Relaxed structures from a DFT study of these cases:
- a Ga dangling bond (backed by three N) with Mg in place of the Ga near the interface of Si3N4 on the polar faces of GaN
- a Ga dangling bond (backed by three N) near the interface of Si3N4 on the polar faces of GaN

They can include metastable forms and reference structures, such as a clean host or a free molecule. Learned potentials proposed many of the starting structures, and made any amorphous part.

A periodic cell (Ga74H20MgN146Si50, charge -2), relaxed in r2SCAN:
291
Lattice="11.4786 0 0 -0.4415 11.4701 0 -0.2932 -0.2245 23.9293" pbc="T T T"
H 7.25 10.302 0.016
N 10.169 1.226 0.428
N 0.041 6.632 0.527
N 9.183 4.404 0.673
N 1.691 0.432 0.823
N 6.993 1.964 0.775
N 3.838 2.714 0.831
N 0.763 3.566 0.828
N 6.135 4.977 0.755
N 3.063 5.776 0.844
N 2.172 8.858 0.823
N 10.544 9.635 0.775
N 4.303 11.091 0.775
N 8.306 7.358 0.916
N 5.268 8.078 0.883
N 7.421 10.404 1.004
Ga 8.738 2.494 1.257
Ga 10.141 7.839 1.347
Ga 9.239 10.974 1.321
Ga 0.406 1.675 1.36
Ga 5.696 3.167 1.41
Ga 10.95 4.875 1.42
Ga 4.754 6.261 1.414
Ga 1.79 7.029 1.362
Ga 0.845 10.185 1.388
Ga 6.534 0.277 1.45
Ga 3.372 0.901 1.46
Ga 2.585 4.09 1.465
Ga 7.85 5.562 1.458
Ga 3.921 9.337 1.492
Ga 7.001 8.615 1.558
N 0.362 1.743 3.331
N 8.798 2.508 3.265
N 10.972 4.833 3.336
N 1.699 7.092 3.341
N 10.112 7.85 3.304
N 9.226 10.943 3.293
N 6.537 0.202 3.397
N 3.477 0.951 3.403
N 5.658 3.263 3.363
N 2.574 4.006 3.402
N 7.878 5.554 3.373
N 4.819 6.319 3.378
N 3.916 9.368 3.406
N 0.821 10.128 3.357
N 7.005 8.617 3.457
Ga 1.685 0.455 4.001
Ga 10.097 1.243 3.997
Ga 7.019 2 3.97
Ga 3.905 2.738 4.032
Ga 0.806 3.51 4.007
Ga 9.215 4.271 3.987
Ga 6.108 5.033 4.023
Ga 3.028 5.811 3.99
Ga -0.046 6.604 4.014
Ga 8.357 7.34 4.018
Ga 2.127 8.865 4.023
Ga 10.536 9.651 3.979
Ga 7.463 10.433 4.011
Ga 5.234 8.087 4.06
Ga 4.349 11.161 4.06
N 7.015 1.994 5.935
N 9.222 4.281 5.935
N 3.031 5.812 5.949
N 10.539 9.653 5.936
N 1.695 0.467 5.969
N 10.104 1.232 5.96
N 3.911 2.749 5.979
N 0.818 3.514 5.962
N 6.122 5.039 5.962
N -0.055 6.588 5.957
N 8.349 7.349 5.955
N 5.235 8.102 5.991
N 2.141 8.88 5.968
N 7.462 10.42 5.96
N 4.351 11.165 6.001
Ga 6.57 0.215 6.608
Ga 3.454 0.972 6.632
Ga 8.772 2.499 6.596
Ga 5.682 3.25 6.601
Ga 2.585 4.03 6.608
Ga 10.986 4.796 6.597
Ga 7.894 5.559 6.57
Ga 4.792 6.308 6.605
Ga 1.719 7.093 6.599
Ga 10.111 7.883 6.6
Ga 7.014 8.632 6.582
Ga 3.902 9.377 6.619
Ga 0.819 10.158 6.629
Ga 9.226 10.92 6.616
Ga 0.386 1.738 6.655
N 8.764 2.509 8.548
N 10.997 4.809 8.547
N 7.887 5.576 8.508
N 1.728 7.099 8.541
N 10.115 7.912 8.546
N 7.007 8.637 8.525
N 6.562 0.204 8.569
N 3.461 0.977 8.589
N 0.4 1.741 8.642
N 5.675 3.249 8.553
N 2.593 4.033 8.564
N 4.799 6.304 8.55
N 3.903 9.367 8.56
N 0.834 10.157 8.599
N 9.227 10.919 8.573
Ga 9.214 4.31 9.136
Ga -0.047 6.618 9.143
Ga 8.345 7.365 9.127
Ga 5.248 8.095 9.149
Ga 10.083 1.233 9.23
Ga 7.001 1.989 9.202
Ga 3.907 2.762 9.226
Ga 6.138 5.03 9.161
Ga 3.026 5.813 9.205
Ga 2.144 8.868 9.236
Ga 7.461 10.406 9.196
Ga 4.336 11.151 9.182
Ga 1.729 0.442 9.32
Ga 0.846 3.548 9.265
Ga 10.559 9.686 9.285
N 8.354 7.385 11.047
N 9.203 4.354 11.065
N 6.154 5.005 11.112
N -0.053 6.67 11.065
N 5.264 8.062 11.088
N 4.315 11.1 11.124
N 10.007 1.238 11.167
N 6.985 1.974 11.174
N 3.909 2.773 11.192
N 0.856 3.636 11.246
N 3.035 5.827 11.151
N 2.167 8.829 11.197
N 7.45 10.389 11.165
N 1.795 0.391 11.328
N 10.575 9.747 11.313
Ga 10.969 4.903 11.645
Ga 6.512 0.154 11.721
Mg 0.38 1.744 11.723
Ga 8.769 2.571 11.703
Ga 7.881 5.634 11.717
Ga 4.816 6.271 11.707
Ga 10.101 7.921 11.732
Ga 7.013 8.598 11.713
Ga 3.533 0.972 11.841
Ga 5.681 3.245 11.787
Ga 1.688 7.056 11.817
Ga 3.946 9.293 11.756
Ga 2.609 4.083 11.918
Ga 9.152 11 11.873
Ga 0.944 10.107 12.021
N 6.1 -0.069 13.544
H 4.016 1.221 13.53
N 8.971 2.947 13.567
N 10.794 5.212 13.594
N 8.087 5.778 13.644
N 5.017 6.113 13.609
N 10.003 7.825 13.64
N 6.991 8.281 13.609
N 2.965 4.279 13.803
N 1.412 7.117 13.753
N 4.067 8.674 13.766
N 5.592 3.176 13.853
N 8.997 0.005 13.987
H -0.007 4.54 13.979
N 1.592 9.796 13.995
H 6.559 3.398 14.108
Si 9.158 4.575 14.082
H 4.269 9.617 14.134
Si 8.408 7.421 14.152
Si 5.503 7.613 14.202
Si 4.575 4.651 14.345
Si -0.212 6.84 14.265
Si 5.472 1.286 14.487
H 0.484 2.584 14.51
Si 2.396 8.321 14.496
H 9.294 10.962 14.509
Si 6.931 11.185 14.641
Si 8.786 1.711 14.724
N 0.555 3.377 15.138
N 7.189 1.383 15.257
Si 2.185 3.897 15.254
Si 0.89 10.578 15.259
N 1.485 0.802 15.468
N 10.668 10.612 15.7
N 3.356 2.711 15.841
N 9.208 4.329 15.753
N 4.615 0.405 15.91
N 10.078 1.826 15.917
N 5.698 7.633 15.92
N 8.474 7.861 15.866
N 6.573 10.165 15.942
N -0.382 6.788 16.022
N 4.706 4.812 16.085
Si 10.609 3.446 16.166
N 2.803 8.024 16.193
Si -0.134 0.78 16.285
Si 2.998 1.148 16.27
H 9.068 5.123 16.362
N 1.95 5.236 16.395
Si 7.038 8.583 16.444
Si 9.81 7.581 16.902
Si 4.379 7.907 16.913
N 1.307 10.05 16.916
Si 5.251 10.847 16.919
H 6.386 2.01 17.021
Si 4.532 3.314 16.964
Si 3.451 5.373 17.197
Si 0.502 5.742 17.15
Si -0.349 10.186 17.318
N 11.077 4.195 17.607
Si 2.517 9.155 17.608
N 4.254 9.55 17.556
N 5.685 2.327 17.701
H 6.815 6.036 17.833
N 2.561 1.339 17.915
N -0.152 0.305 18.009
N 10.32 8.901 17.956
N 9.401 6.427 18.091
N 4.067 6.672 18.106
N 6.854 0.105 18.174
N 3.495 3.979 18.188
N 7.094 8.752 18.159
H 2.036 0.595 18.345
H 8.742 2.125 18.633
N 0.61 6.729 18.591
Si 7.928 5.981 18.792
Si 2.663 2.715 18.925
Si 7.37 10.347 18.881
Si 10.059 3.873 19.043
Si 5.913 1.26 19.139
N 9.636 2.193 19.114
N 8.353 4.412 19.326
N 2.104 8.834 19.34
Si 10.357 0.675 19.424
Si 10.57 6.499 19.374
N 8.977 10.658 19.507
Si 6.504 8.112 19.722
Si 10.11 9.284 19.654
Si 4.279 6.258 19.825
N 4.973 -0.078 19.944
Si 1.609 7.251 19.943
N 1.292 3.014 19.955
N 3.807 2.285 20.11
N 10.926 4.96 20.069
N 5.429 4.885 20.156
N 7.499 6.845 20.247
N 2.569 5.842 20.271
N 9.9 7.757 20.321
N 4.896 7.906 20.275
N 6.636 9.742 20.318
N 6.396 2.461 20.354
Si 7.114 4.023 20.43
N 2.14 0.305 20.503
Si 1.121 4.637 20.61
N -0.029 9.877 20.608
Si 1.718 10.05 20.587
Si 4.892 3.353 20.745
Si 3.774 0.728 20.791
Si 4.78 9.728 20.802
Si 1.128 1.587 21.049
N 10.989 0.926 21.125
H -0.386 10.696 21.119
Si 8.695 7.357 21.473
H 0.172 8.219 21.517
N 0.709 7.352 21.552
N 3.137 9.867 21.675
Si 7.258 10.088 21.917
N 8.362 0.277 22.141
N 7.365 4.288 22.163
N 0.772 4.818 22.314
N 8.203 8.737 22.309
N 4.516 3.625 22.402
N 9.548 6.014 22.354
N 5.527 10.141 22.399
H 7.569 0.811 22.521
N 4.077 0.931 22.464
Si 9.809 1.245 22.508
N 1.676 2.294 22.526
N 10.122 3.025 22.508
H 5.497 6.102 22.547
Si -0.159 6.229 22.651
Si 8.97 4.384 22.834
Si 5.788 4.708 22.941
Si 3.427 2.397 23.045
Si 0.379 3.342 23.041
Si 4.05 10.822 22.963
H 1.936 8.635 23.731
H 10.188 9.401 23.683
H 7.955 7.288 23.836
H 5.012 7.908 23.793

A periodic cell (Ga74H20MgN146Si50, charge -1, net moment 1 μB), relaxed in r2SCAN:
291
Lattice="11.4786 0 0 -0.4415 11.4701 0 -0.2932 -0.2245 23.9293" pbc="T T T"
H 7.257 10.306 0.02
N 10.166 1.229 0.439
N 0.038 6.631 0.536
N 9.184 4.404 0.681
N 1.69 0.433 0.833
N 6.995 1.966 0.786
N 3.84 2.714 0.835
N 0.764 3.566 0.833
N 6.134 4.979 0.757
N 2.171 8.859 0.829
N 10.544 9.637 0.782
N 4.304 11.092 0.779
N 3.062 5.777 0.854
N 8.307 7.358 0.922
N 5.268 8.08 0.888
N 7.423 10.406 1.01
Ga 8.74 2.497 1.257
Ga 10.14 7.841 1.349
Ga 9.239 10.975 1.324
Ga 0.407 1.678 1.363
Ga 5.696 3.17 1.41
Ga 10.952 4.875 1.421
Ga 4.755 6.262 1.413
Ga 1.789 7.031 1.364
Ga 0.846 10.186 1.391
Ga 6.534 0.276 1.45
Ga 3.373 0.902 1.461
Ga 2.586 4.089 1.466
Ga 7.849 5.562 1.458
Ga 3.921 9.339 1.494
Ga 7.002 8.616 1.559
N 0.363 1.745 3.337
N 8.801 2.508 3.269
N 10.973 4.835 3.339
N 1.699 7.094 3.346
N 10.113 7.852 3.307
N 9.227 10.944 3.299
N 6.538 0.202 3.4
N 3.478 0.952 3.407
N 5.659 3.263 3.366
N 2.575 4.006 3.406
N 7.879 5.554 3.375
N 4.82 6.32 3.38
N 3.916 9.369 3.41
N 0.822 10.13 3.362
N 7.007 8.618 3.46
Ga 1.686 0.456 4.002
Ga 10.099 1.243 4
Ga 7.019 2.001 3.967
Ga 3.906 2.739 4.033
Ga 0.808 3.511 4.008
Ga 9.216 4.271 3.986
Ga 6.108 5.034 4.022
Ga 3.029 5.812 3.987
Ga -0.045 6.606 4.016
Ga 8.358 7.34 4.017
Ga 2.128 8.866 4.025
Ga 10.537 9.652 3.981
Ga 7.463 10.433 4.011
Ga 5.235 8.088 4.059
Ga 4.35 11.162 4.061
N 7.016 1.994 5.934
N 9.222 4.281 5.934
N 3.031 5.813 5.948
N 10.539 9.655 5.938
N 1.694 0.467 5.973
N 10.106 1.233 5.964
N 3.911 2.749 5.981
N 0.817 3.514 5.964
N 6.123 5.039 5.961
N -0.056 6.59 5.959
N 8.351 7.35 5.955
N 5.235 8.103 5.99
N 2.139 8.883 5.971
N 7.464 10.421 5.96
N 4.351 11.167 6.003
Ga 6.57 0.216 6.605
Ga 3.454 0.973 6.633
Ga 8.773 2.499 6.596
Ga 5.682 3.25 6.598
Ga 2.586 4.031 6.606
Ga 10.987 4.798 6.595
Ga 7.894 5.56 6.568
Ga 4.793 6.308 6.602
Ga 1.72 7.093 6.597
Ga 10.111 7.884 6.601
Ga 7.014 8.632 6.579
Ga 3.903 9.378 6.617
Ga 0.819 10.159 6.632
Ga 9.227 10.92 6.617
Ga 0.388 1.739 6.658
N 8.766 2.508 8.547
N 5.676 3.248 8.549
N 10.997 4.809 8.544
N 7.889 5.576 8.504
N 4.801 6.302 8.547
N 1.728 7.098 8.538
N 10.116 7.915 8.547
N 7.008 8.635 8.521
N 6.562 0.203 8.566
N 3.46 0.976 8.59
N 0.402 1.74 8.648
N 2.594 4.033 8.561
N 3.904 9.366 8.557
N 0.833 10.158 8.604
N 9.227 10.918 8.573
Ga 9.215 4.31 9.135
Ga -0.046 6.618 9.142
Ga 8.346 7.364 9.125
Ga 5.248 8.093 9.145
Ga 10.081 1.232 9.23
Ga 7.001 1.989 9.199
Ga 3.907 2.763 9.224
Ga 6.139 5.029 9.159
Ga 3.028 5.814 9.203
Ga 2.146 8.866 9.234
Ga 7.46 10.403 9.193
Ga 4.336 11.149 9.18
Ga 1.733 0.44 9.324
Ga 0.848 3.553 9.262
Ga 10.558 9.687 9.288
N 8.355 7.385 11.043
N 9.204 4.353 11.061
N 6.154 5.001 11.108
N 3.036 5.829 11.146
N -0.054 6.673 11.061
N 5.263 8.059 11.083
N 4.314 11.096 11.118
N 10.006 1.235 11.167
N 6.984 1.973 11.168
N 3.906 2.772 11.187
N 0.857 3.643 11.24
N 2.168 8.828 11.191
N 7.445 10.386 11.159
N 1.797 0.391 11.334
N 10.573 9.751 11.318
Ga 10.968 4.906 11.646
Ga 6.51 0.154 11.716
Mg 0.38 1.752 11.697
Ga 8.767 2.572 11.701
Ga 7.881 5.633 11.716
Ga 4.817 6.269 11.706
Ga 10.1 7.92 11.735
Ga 7.01 8.594 11.711
Ga 3.54 0.97 11.844
Ga 5.678 3.242 11.784
Ga 1.688 7.055 11.817
Ga 3.948 9.29 11.756
Ga 2.611 4.088 11.916
Ga 9.139 10.998 11.87
Ga 0.95 10.101 12.02
N 6.102 -0.063 13.538
H 3.987 1.199 13.498
N 8.975 2.946 13.56
N 10.795 5.212 13.591
N 8.087 5.777 13.639
N 5.019 6.108 13.605
N 10.002 7.826 13.638
N 6.99 8.28 13.604
N 1.41 7.118 13.748
N 2.962 4.278 13.798
N 4.066 8.674 13.758
N 5.587 3.161 13.853
N 9.008 -0.004 13.967
H -0.009 4.538 13.98
N 1.584 9.798 13.984
H 6.554 3.386 14.107
Si 9.158 4.575 14.081
H 4.269 9.615 14.132
Si 8.407 7.42 14.152
Si 5.502 7.61 14.2
Si 4.571 4.648 14.346
Si -0.213 6.84 14.266
Si 5.496 1.288 14.496
H 0.491 2.572 14.525
Si 2.394 8.322 14.491
H 9.3 10.956 14.502
Si 6.939 11.177 14.63
Si 8.795 1.709 14.717
N 0.553 3.38 15.134
N 7.201 1.376 15.251
Si 2.182 3.901 15.254
Si 0.887 10.578 15.256
N 1.483 0.803 15.46
N 10.665 10.613 15.697
N 3.354 2.714 15.837
N 9.206 4.326 15.75
N 4.62 0.414 15.898
N 10.082 1.825 15.91
N 5.696 7.635 15.916
N 8.472 7.858 15.864
N 6.578 10.165 15.936
N -0.383 6.787 16.02
N 4.705 4.812 16.084
Si 10.609 3.446 16.166
N 2.801 8.028 16.186
Si -0.134 0.778 16.287
Si 2.997 1.152 16.264
H 9.06 5.118 16.362
N 1.949 5.24 16.392
Si 7.037 8.582 16.444
Si 9.808 7.579 16.902
Si 4.377 7.91 16.91
N 1.305 10.049 16.91
Si 5.255 10.85 16.915
H 6.391 2.017 17.029
Si 4.529 3.315 16.965
Si 3.448 5.374 17.197
Si 0.501 5.743 17.151
Si -0.351 10.184 17.316
N 4.252 9.556 17.547
N 11.076 4.194 17.607
Si 2.516 9.159 17.606
N 5.682 2.329 17.702
H 6.813 6.036 17.835
N 2.563 1.338 17.911
N -0.153 0.303 18.009
N 10.318 8.9 17.955
N 9.399 6.425 18.09
N 4.065 6.675 18.103
N 6.852 0.106 18.172
N 3.491 3.979 18.187
N 7.091 8.753 18.158
H 2.045 0.59 18.344
N 0.609 6.73 18.591
H 8.736 2.125 18.652
Si 7.927 5.98 18.793
Si 2.662 2.713 18.925
Si 7.368 10.347 18.881
Si 10.06 3.873 19.045
Si 5.91 1.26 19.141
N 9.638 2.192 19.118
N 8.353 4.412 19.329
N 2.103 8.836 19.339
Si 10.357 0.673 19.426
Si 10.568 6.499 19.375
N 8.976 10.658 19.508
Si 6.503 8.112 19.722
Si 10.109 9.283 19.654
Si 4.278 6.26 19.825
N 4.973 -0.08 19.947
Si 1.607 7.252 19.943
N 1.293 3.013 19.959
N 3.808 2.284 20.108
N 10.926 4.96 20.072
N 5.427 4.886 20.159
N 7.499 6.846 20.248
N 2.567 5.843 20.272
N 9.9 7.756 20.322
N 4.895 7.908 20.274
N 6.637 9.742 20.319
N 6.396 2.46 20.357
Si 7.114 4.023 20.432
N 2.14 0.306 20.504
Si 1.122 4.638 20.611
N -0.03 9.877 20.608
Si 1.717 10.05 20.588
Si 4.891 3.353 20.746
Si 3.773 0.727 20.793
Si 4.779 9.726 20.804
N 10.987 0.925 21.133
Si 1.128 1.587 21.052
H -0.387 10.694 21.121
Si 8.694 7.358 21.474
H 0.169 8.22 21.521
N 0.708 7.354 21.558
N 3.136 9.866 21.678
Si 7.258 10.085 21.918
N 8.363 0.275 22.148
N 7.364 4.288 22.168
N 0.773 4.819 22.318
N 8.203 8.736 22.316
N 4.516 3.625 22.404
N 9.548 6.015 22.36
N 5.527 10.139 22.403
H 7.567 0.811 22.518
N 4.076 0.931 22.468
Si 9.806 1.248 22.508
N 1.675 2.293 22.532
N 10.122 3.025 22.516
H 5.496 6.106 22.552
Si -0.16 6.229 22.652
Si 8.97 4.385 22.837
Si 5.787 4.711 22.94
Si 3.428 2.397 23.046
Si 0.38 3.343 23.044
Si 4.05 10.821 22.962
H 1.935 8.636 23.736
H 10.185 9.402 23.689
H 7.958 7.289 23.841
H 5.013 7.911 23.798

A periodic cell (Ga74H20MgN146Si50), relaxed in r2SCAN:
291
Lattice="11.4786 0 0 -0.4415 11.4701 0 -0.2932 -0.2245 23.9293" pbc="T T T"
H 7.258 10.31 0.021
N 10.161 1.232 0.446
N 0.033 6.63 0.541
N 9.182 4.404 0.684
N 1.686 0.435 0.839
N 6.994 1.968 0.795
N 3.838 2.715 0.835
N 0.762 3.567 0.835
N 6.13 4.981 0.756
N 2.167 8.861 0.831
N 10.541 9.639 0.785
N 4.302 11.094 0.779
N 3.057 5.778 0.861
N 8.305 7.358 0.923
N 5.265 8.082 0.89
N 7.421 10.408 1.012
Ga 8.739 2.5 1.254
Ga 10.136 7.843 1.346
Ga 9.235 10.976 1.323
Ga 6.529 0.276 1.447
Ga 0.404 1.681 1.362
Ga 5.692 3.173 1.406
Ga 10.95 4.875 1.418
Ga 4.753 6.264 1.408
Ga 1.785 7.032 1.362
Ga 0.843 10.187 1.39
Ga 3.372 0.904 1.457
Ga 2.583 4.088 1.464
Ga 7.845 5.562 1.454
Ga 3.918 9.341 1.491
Ga 7 8.618 1.556
N 0.359 1.746 3.34
N 8.8 2.507 3.271
N 10.971 4.836 3.339
N 1.696 7.096 3.348
N 10.11 7.853 3.308
N 9.225 10.945 3.301
N 6.535 0.202 3.4
N 3.474 0.953 3.407
N 5.656 3.264 3.366
N 2.571 4.006 3.407
N 7.877 5.554 3.374
N 4.818 6.322 3.378
N 3.912 9.37 3.41
N 0.818 10.131 3.364
N 7.005 8.618 3.459
Ga 1.683 0.458 3.998
Ga 10.097 1.244 4
Ga 7.016 2.001 3.96
Ga 3.904 2.739 4.029
Ga 0.805 3.512 4.005
Ga 9.213 4.272 3.981
Ga 6.105 5.035 4.016
Ga 3.027 5.813 3.979
Ga -0.049 6.608 4.013
Ga 8.355 7.34 4.012
Ga 2.124 8.868 4.022
Ga 10.535 9.652 3.978
Ga 7.46 10.433 4.006
Ga 5.232 8.088 4.053
Ga 4.346 11.163 4.057
N 7.014 1.995 5.93
N 9.219 4.281 5.931
N 3.027 5.814 5.942
N 10.536 9.656 5.937
N 1.69 0.468 5.974
N 10.104 1.233 5.967
N 3.907 2.749 5.978
N 0.813 3.514 5.963
N 6.12 5.039 5.957
N -0.061 6.591 5.958
N 8.349 7.351 5.952
N 5.232 8.104 5.986
N 2.134 8.885 5.97
N 7.461 10.422 5.957
N 4.347 11.168 6
Ga 6.567 0.216 6.598
Ga 3.451 0.973 6.629
Ga 8.769 2.5 6.591
Ga 5.679 3.251 6.591
Ga 2.584 4.033 6.599
Ga 10.983 4.799 6.589
Ga 7.889 5.56 6.561
Ga 4.79 6.308 6.595
Ga 1.717 7.093 6.591
Ga 10.107 7.886 6.598
Ga 7.01 8.632 6.572
Ga 3.9 9.378 6.611
Ga 0.815 10.16 6.629
Ga 9.223 10.919 6.613
Ga 0.386 1.74 6.657
N 8.764 2.507 8.543
N 5.673 3.246 8.542
N 10.993 4.81 8.537
N 7.887 5.575 8.497
N 4.799 6.3 8.539
N 1.724 7.098 8.531
N 10.113 7.918 8.545
N 7.005 8.634 8.514
N 3.901 9.365 8.55
N 6.559 0.203 8.558
N 3.456 0.975 8.586
N 2.592 4.034 8.553
N 0.828 10.158 8.603
N 9.223 10.917 8.571
N 0.4 1.74 8.652
Ga 9.211 4.311 9.13
Ga -0.049 6.619 9.137
Ga 8.342 7.363 9.12
Ga 5.244 8.091 9.138
Ga 10.074 1.23 9.224
Ga 6.997 1.989 9.192
Ga 3.904 2.763 9.218
Ga 6.136 5.028 9.153
Ga 3.026 5.815 9.196
Ga 2.145 8.863 9.227
Ga 7.453 10.401 9.185
Ga 4.333 11.147 9.174
Ga 1.733 0.437 9.321
Ga 0.847 3.561 9.253
Ga 10.553 9.689 9.288
N 8.353 7.385 11.035
N 9.202 4.352 11.053
N 6.151 4.997 11.101
N 3.033 5.831 11.137
N -0.058 6.677 11.054
N 5.259 8.057 11.073
N 7.435 10.383 11.149
N 4.308 11.094 11.108
N 10 1.232 11.163
N 6.98 1.972 11.159
N 3.898 2.77 11.176
N 0.856 3.652 11.228
N 2.166 8.826 11.181
N 1.79 0.389 11.328
N 10.566 9.756 11.318
Mg 0.378 1.762 11.648
Ga 10.963 4.911 11.642
Ga 6.501 0.155 11.709
Ga 8.761 2.573 11.696
Ga 7.878 5.632 11.712
Ga 4.814 6.267 11.701
Ga 10.095 7.919 11.733
Ga 7.004 8.589 11.704
Ga 3.537 0.966 11.848
Ga 5.67 3.237 11.776
Ga 1.685 7.054 11.812
Ga 3.947 9.287 11.75
Ga 2.611 4.092 11.91
Ga 9.121 10.997 11.861
Ga 0.953 10.094 12.011
N 6.102 -0.052 13.531
H 3.935 1.173 13.465
N 8.98 2.944 13.55
N 10.794 5.212 13.583
N 8.086 5.775 13.631
N 5.02 6.104 13.598
N 9.999 7.827 13.632
N 6.987 8.281 13.595
N 1.407 7.12 13.738
N 4.062 8.676 13.746
N 5.582 3.147 13.849
N 2.958 4.279 13.788
N 9.018 -0.013 13.943
H -0.011 4.536 13.974
N 1.571 9.801 13.967
H 6.549 3.38 14.098
Si 9.159 4.574 14.075
Si 8.404 7.419 14.149
H 4.267 9.614 14.126
Si 5.499 7.609 14.195
Si 4.565 4.648 14.343
Si -0.215 6.84 14.263
Si 5.528 1.295 14.51
H 0.502 2.556 14.543
Si 2.389 8.325 14.482
H 9.304 10.949 14.492
Si 6.946 11.168 14.616
Si 8.805 1.709 14.707
N 0.551 3.382 15.124
N 7.218 1.37 15.245
Si 2.179 3.906 15.249
Si 0.883 10.579 15.249
N 1.479 0.805 15.447
N 9.205 4.323 15.743
N 10.661 10.614 15.689
N 3.351 2.719 15.829
N 4.626 0.426 15.885
N 10.086 1.824 15.898
N 5.691 7.638 15.908
N 8.468 7.855 15.858
N 6.582 10.165 15.927
N -0.387 6.787 16.015
N 4.702 4.813 16.078
Si 10.608 3.447 16.162
N 2.798 8.035 16.174
Si -0.135 0.777 16.287
Si 2.994 1.157 16.254
H 9.051 5.112 16.357
N 1.946 5.245 16.383
Si 7.035 8.58 16.441
Si 9.804 7.577 16.898
Si 4.372 7.914 16.902
N 1.301 10.05 16.899
Si 5.259 10.853 16.909
H 6.397 2.029 17.038
Si 4.525 3.318 16.963
Si 0.498 5.744 17.148
Si 3.443 5.377 17.193
Si -0.356 10.182 17.31
N 4.248 9.562 17.535
N 11.075 4.194 17.602
Si 2.513 9.163 17.601
N 5.678 2.333 17.702
H 6.809 6.035 17.833
N 2.561 1.339 17.901
N 10.313 8.899 17.949
N -0.155 0.302 18.004
N 9.396 6.422 18.086
N 4.059 6.679 18.097
N 6.848 0.108 18.168
N 3.484 3.982 18.182
N 7.086 8.755 18.154
H 2.048 0.588 18.336
N 0.605 6.731 18.587
H 8.728 2.126 18.666
Si 7.924 5.979 18.791
Si 2.659 2.713 18.921
Si 7.365 10.349 18.879
Si 10.058 3.873 19.043
Si 5.904 1.261 19.141
N 9.639 2.192 19.115
N 8.351 4.412 19.329
N 2.1 8.839 19.333
Si 10.354 0.672 19.424
Si 10.565 6.498 19.371
N 8.974 10.658 19.505
Si 6.5 8.112 19.719
Si 10.106 9.283 19.65
Si 4.274 6.262 19.821
N 4.97 -0.082 19.947
Si 1.604 7.254 19.939
N 1.294 3.013 19.96
N 3.81 2.281 20.1
N 10.925 4.961 20.069
N 5.424 4.887 20.157
N 7.496 6.846 20.246
N 2.564 5.845 20.269
N 9.897 7.756 20.319
N 4.891 7.909 20.269
N 6.635 9.742 20.317
N 6.395 2.46 20.357
Si 7.112 4.023 20.431
N 2.137 0.308 20.501
Si 1.121 4.639 20.609
N -0.032 9.877 20.603
Si 1.714 10.052 20.584
Si 4.889 3.353 20.743
Si 3.771 0.727 20.791
Si 4.777 9.725 20.802
N 10.984 0.925 21.136
Si 1.126 1.587 21.052
H -0.391 10.691 21.119
Si 8.691 7.358 21.471
H 0.164 8.221 21.519
N 0.704 7.356 21.559
N 3.133 9.866 21.677
Si 7.256 10.083 21.917
N 8.361 0.274 22.15
N 7.361 4.289 22.169
N 0.771 4.82 22.318
N 8.201 8.735 22.319
N 4.512 3.626 22.402
N 9.545 6.015 22.361
N 5.525 10.137 22.404
H 7.562 0.813 22.507
N 4.073 0.931 22.467
Si 9.8 1.25 22.504
N 1.672 2.292 22.535
N 10.118 3.025 22.519
H 5.49 6.11 22.552
Si -0.163 6.229 22.648
Si 8.966 4.387 22.835
Si 5.783 4.713 22.935
Si 3.425 2.398 23.044
Si 0.378 3.344 23.042
Si 4.048 10.821 22.959
H 1.931 8.638 23.738
H 10.179 9.403 23.693
H 7.958 7.29 23.842
H 5.011 7.916 23.799
